Simulation summary

G0W0@ωB97X-D3(BJ)//ωB97X-D3(BJ) gives gaseous MgCl(NEt2) (name: chloro(diethylamido)magnesium) (remark: not checked against measurements) an E_B of occupied level 2 (numbered from the HOMO, degenerate levels grouped) of 10.9 eV, an E_B of occupied level 3 (numbered from the HOMO, degenerate levels grouped) of 11.3 eV, an E_B of occupied level 4 (numbered from the HOMO, degenerate levels grouped) of 12.2 eV, an E_B of occupied level 5 (numbered from the HOMO, degenerate levels grouped) of 12.4 eV, an E_B of occupied level 6 (numbered from the HOMO, degenerate levels grouped) of 12.5 eV and an E_B of occupied level 7 (numbered from the HOMO, degenerate levels grouped) of 13.4 eV.
r2SCAN+rVV10 on rescaled rev-vdW-DF2 geometries predicts that a layer of atomic H on the Si-terminated TaSi2(10-12) surface (9.8 H atoms/nm²) (remark: the same calculation in rev-vdW-DF2 missed its lab check on pure metals; metastable, as a structure with another adatom moved lies lower) has a mean adsorption energy per H atom relative to gaseous ½ H2, negative if exothermic of -0.26 eV.
PBEsol ΔSCF on HSE06 geometries predicts that a C atom (bonded to 1 N at 1.57 Å and 3 Si at 1.90 to 1.94 Å; bonded to the added N; 1.4 Å into the 4H-SiC from the interface at the Si face (0001) of 4H-SiC) at a Si dangling bond (backed by three C) with N in place of the Si (charge 0; 1.1 Å into the 4H-SiC from the interface at the Si face (0001) of 4H-SiC) in a stack of SiO2/4H-SiC (polar faces) (remark: atoms' shifts narrowly missed their lab check; one small model of the interface) has a C 1s CLS vs. the same atom with the defect absent of 1.28 eV, an initial-state C 1s binding energy shift relative to the same atom in the defect-free structure of 1.40 eV and a final-state (screening) contribution to the C 1s binding energy shift relative to the same atom in the defect-free structure of -0.12 eV.
rev-vdW-DF2 gives the reaction TiCl4* + Al* → TiCl3* + AlCl* on Al-terminated γ-TiAl(110) precovered with 17.5 Al per nm² (surface cell area 1.37 nm²) (remark: this method missed its lab check on clean surfaces' barriers; the barrier may be too low, as DFT didn't follow the whole path; DFT didn't follow the whole path) a barrier height from the separately adsorbed reactants of 0.30 eV.
LAK on r2SCAN geometries predicts that an O atom (bonded to 1 In and 3 Zn; 2.69 Å from the defect) at an O vacancy with one H 2.3 Å away (charge -1; as H on metal; the missing O was bonded to 2 In and 2 Zn; the metals nearest to the vacant site are Zn at 1.6 Å, In at 1.8 Å, Zn at 1.9 Å, In at 2.3 Å and Ga at 3.4 Å) in amorphous InGaZnO4 (cooled at 270 K/ps) (remark: such values missed their lab check; a learned potential made the glass; it may ionize in a larger cell; metals trap two of the electrons, and in HSE06 such forms are almost never as stable as charge +1) has an oxygen-17 quadrupolar coupling C_Q of 2.00 MHz.
DD-r2SCAN gives a Fe interstitial in alpha-alumina (space group R-3c, no. 167) (total magnetic moment 2 μB for q = +4 and 1 μB for q = +3) (remark: an unsure charge correction; such values missed their lab check) a luminescence band width at 0 K for capture of an electron by the defect with charge +4 of 0.73 eV.
r2SCAN+rVV10//rev-vdW-DF2 predicts that the reaction Ru(acac)2(CO)2* → Ru(acac)2(CO)* + CO* on Ru(0001) precovered with 5.7 CO per nm² (1.59 nm² cell, acac: acetylacetonate) (remark: the same calculation in rev-vdW-DF2 missed its lab check on clean surfaces' barriers; it binds differently on the clean surface) has a ΔE_TS relative to the clean surface (gas-phase reference for both) of 0.17 eV.
LDA + Kubo-Greenwood on PBEsol geometries gives a random distribution of Mg on the Ru sublattice of RuAl (ruthenium aluminide) (space group Pm-3m, no. 221) (Ru-site fraction 6%, overall site fraction 2.8/100, no phonons, direction-averaged) a ρ_0 of 23.6 μΩ-cm and a ratio of residual resistivity ρ_0 to defect content of 8.3 μΩ cm per % of sites.
RPBE on rescaled r2SCAN geometries gives an additional F atom in a-Ta4N (one supercell, highest-energy transition state of the easiest percolating path, with Ta atoms at 1.99, 2.02 and 2.07 Å, ZPE not included) (remark: not checked against measurements; a most stable site has a host atom moved to another place, and a lower one may have been missed; for H in metallic glasses such barriers are mostly above the measured ones; a learned potential made the glass) a diffusion activation energy E_D of 2.09 eV.
rev-vdW-DF2 gives COH* → OH* + C* on Rh(100) (remark: this method missed its lab check) a forward barrier E_a,fwd, referenced to the adsorbed reactant of 1.14 eV.
PBEsol ΔSCF on r2SCAN+rVV10 geometries predicts that an O atom (in C8H10O2Ru; bonded to C, and to Hf of the surface) of the adsorbed product of the step Ru(dmbd)(CO)3 → Ru(dmbd)(CO)2* + CO (dmbd = 2,3-dimethylbutadiene) on OH-terminated m-HfO2(-111) (terminal OH: 2.3 nm⁻², bridging OH: 2.3 nm⁻²) (θ = 0.76 nm⁻²) (remark: its lab check passed, but had no case like this; the product may have lower forms) has an E_B(O 1s) (adsorbate-free surface E_vac = 0, calibrated to one experimental line) of 537.95 eV and an O 1s BE shift from the substrate signal of 2.60 eV.
ωB97M-V/SMD//B3LYP-D4 with no outer waters gives the neutral complex [Cu(NO3)(OH)(H2O)4] in water (octahedral, doublet, ligand bound by 1 O; ligand, in any protonation state: nitrate) a Cu partial atomic charge (IAO) of 1.41 e, an IAO charge on the NO3 ligand of -0.83 e, a mean q_IAO per H₂O ligand of 0.04 e, a hydroxide ligand IAO charge of -0.76 e, a partial charge on the most positive H atom from intrinsic atomic orbital analysis of 0.432 e and a Cu spin population of 0.76.
r²SCAN gives an O atom (neighbours Ga at 2.08 Å (which has 4 O), In at 2.09 Å (5 O), In at 2.19 Å (6 O), In at 2.31 Å (6 O); 2.68 Å from the defect) at an O vacancy holding one H (charge +1; as H on metal; the missing O was bonded to 2 In and 1 Ga; nearest metals Ga at 1.8 Å, In at 2.1 Å, In at 2.6 Å, In at 3.2 Å and In at 3.7 Å) in amorphous mixed oxide of indium, gallium and zinc in the atomic proportions 3:1:1 (remark: such values missed their lab check; a learned potential made the glass) an oxygen-17 quadrupolar coupling C_Q of 1.23 MHz and a quadrupolar asymmetry of 0.76.
r²SCAN gives interstitial O near the interface of Hf0.5Zr0.5O2/SiO2 on Si(001) (1.5 Å into the amorphous SiO2 from interface 3, the second interface of SiO2 with Hf0.5Zr0.5O2, bonded to 1 O + 1 Si at charge 0, bonded to 2 Si at charge -2) (remark: one site in one model; one charge is only metastable; not converged with the cell's size; the same calculation in HSE06 missed its lab check) an ε(0/-1) − E_VBM, Si of -0.77 eV, an ε(0/-2) − E_VBM, Si of -1.10 eV and an ε(-1/-2) − E_VBM, Si of -1.44 eV.
r2SCAN+rVV10 predicts that the band of the bend of OH bonded to Si (mixed with the Si-O stretch of OH bonded to Si; 3 modes per cell) at the reacting site after the step O-HfCl3* + O → O-HfOCl2* + Cl (earlier: HfCl4 binds at O-H and loses Cl as HCl) on hydroxylated α-cristobalite SiO2(101) (single silanols, 4.9 OH/nm²) (cell area 1.6 nm²) (remark: not checked against measurements; the product may have lower forms) has a surface-normal component of the infrared intensity per cell of 220 km/mol.
PBEsol on HSE06 geometries gives F on O's site next to Ti on Hf's site in HfZrO4 (space group Pc) (polar orthorhombic phase, Hf and Zr in alternate (001) planes, charge -1, spin 1, on the O site with 2 Hf and 1 Zr at a mean 2.11 Å, about C1 symmetry, nucleus: Ti with 6 O at 2.16 to 2.40 Å and 1 F at 2.19 Å, part of the defect and with the most spin) (remark: transition-metal guests' couplings missed their lab check; the orbital term is left out, and may be large) a dipolar hyperfine constant T for ⁴⁷Ti (A∥ = a_iso + 2T) of -2.39 MHz.
r2SCAN+rVV10 predicts that the reaction Nb-O + H2 → Nb-H + H-O of one molecule with one Nb-O bond in glassy Nb2O5 (post-reaction structure, one 3.99 Å bond selected for a low transition state, 6 O on the attacked Nb, 2 Nb on the leaving O, angles to that bond at O of 55° and 167°) (remark: a learned potential made the glass; other bonds change too; reducing the cations instead may be far more favourable; the attacked bond doesn't fully break) has a distance between the attacked Nb and the leaving O of 3.80 Å, a d(Nb–H) between the attacked atom and the attacking atom from the molecule of 1.77 Å, an internuclear distance r between the attacking and transferred H atoms of the molecule of 1.88 Å and a leaving O–transferred H separation of 0.98 Å.
rev-vdW-DF2 predicts that the band of the Mo-O stretch of O bonded to Ge and Mo (one mode per cell) at the reacting site after the step MoO2Cl* → MoO2* + Cl* (earlier: MoO2Cl2 dissociates at its bond to Cl) on Ge(100)-p(2×2) (clean, buckled dimers) (cell area 1.3 nm²) (remark: the product may have lower forms) has a harmonic frequency ω of 637 1/cm.
r2SCAN molecular dynamics gives the recoil ejection of SiCl from the surface of Si(100)-2×1 passivated with one OH/H pair per dimer, OH aligned along one side of the row, after OH-to-Cl exchange at 0.8 nm⁻² (10.16 eV center-of-mass recoil of SiCl along the outward normal, with its Si atom 2.10 Å below the highest atom and 3 Si-Si bonds to the substrate, cell area 1.18 nm², T = 0 K, one trajectory) a magnetic moment enclosed by the atom-centred spheres of the SiCl at a simulation time of 10.3 fs of 0.00 Bohr magnetons, a magnetic moment enclosed by the atom-centred spheres of the SiCl at a simulation time of 19.3 fs of 0.00 Bohr magnetons, a magnetic moment enclosed by the atom-centred spheres of the SiCl at a simulation time of 31.3 fs of 0.00 Bohr magnetons, a magnetic moment enclosed by the atom-centred spheres of the SiCl at a simulation time of 46.3 fs of 0.00 Bohr magnetons, a magnetic moment enclosed by the atom-centred spheres of the SiCl at a simulation time of 62.8 fs of 0.04 Bohr magnetons and a magnetic moment enclosed by the atom-centred spheres of the SiCl at a simulation time of 85.3 fs of 0.09 Bohr magnetons.
PBEsol on HSE06 geometries gives Zr-site Y adjacent to O-site F in baddeleyite (zirconia) (charge -1, spin 1/2, on the O site with 3 Zr at a mean 2.09 Å, about C1 symmetry, nucleus: Zr with 6 O at 2.09 to 2.30 Å and 1 F at 2.18 Å, with the most spin) (remark: hardly checked against measurements for such a metal; much of the isotropic part may be the PAW potential's error; the isotropic part is numerically unsure by about 3 MHz; the orbital term is left out, and may be large; the isotropic part lacks core polarization) an isotropic ⁹¹Zr HFCC of 31.7 MHz.
r²SCAN predicts that an interstitial W atom in fluorinated silicate glass (SiOF) containing 7% F (q = 0, cell-to-cell mean) (remark: the glass is a bond-switching model) has a Bader charge of W at the start of migration of 1.18 e, a total spin moment at the initial state (IS) of the hop of 2 Bohr magnetons, a d_NN(W) in the initial state of migration of 1.88 Å and a glass strain energy at the initial minimum of the migration path of 10.09 eV.
ωB97M-V/SMD//B3LYP-D4 gives H3PO4-mediated Si–O bond scission in aqueous SiF3-OAl(OH)2(H2O) (a molecular model of aluminum silicate) (3 extra explicit H2O, [etchant] = 1 M, associative pathway) (remark: this method missed its lab check; the metal has fewer neighbors than in many solids, so may react far more easily than its film; the metal may hold too few waters; forms with a further bridge, which can be much lower, were left out) a ΔG‡ at 25 °C (maximum rise in G from the reactants or any prior minimum) of 42.5 kJ mol⁻¹ and a log10 of the Eyring rate constant per bond (s⁻¹) at 25 °C and 1 M etchant of 5.3.
PBEsol gives an isolated Mg adatom on Al(100) (remark: the same calculation in r2SCAN+rVV10 missed its lab check on barriers) an activation energy for adatom hopping along the easiest direction of 0.447 eV and an E_exch, barrier for swapping with a top-layer atom of 0.350 eV.
LAK on r2SCAN geometries gives an O atom (bonded to 2 In, 1 Ga and 1 Zn; 3.25 Å from the defect) at interstitial H (charge -1; as a hydroxyl; nearest metals Ga at 2.3 Å, Ga at 2.6 Å, Zn at 2.6 Å, Ga at 2.7 Å and In at 2.9 Å) in amorphous mixed oxide of indium, gallium and zinc in the atomic proportions 3:2:1 (remark: such values missed their lab check; a learned potential made the glass; it may ionize in a larger cell; metals trap two of the electrons, and in HSE06 such forms are almost never as stable as charge +1) an oxygen-17 quadrupolar coupling C_Q of 3.56 MHz.